First-principles data

r²SCAN run on Ac2 O4 Zn1 in I4/mmm, -1% biaxial strain parallel to (001) finished: electron band mass = 0.49 mₑ
r2SCAN+D3(BJ) run on HgBr in I4/mmm, on the lattice of HgCl finished: electron band mass = 0.28 mₑ